{"formula": "monoclinic Ba2YWO6", "sg": "C2/m, #12", "xc": "DFT-HSE06", "calculated band gap E_g [eV]": 0.90}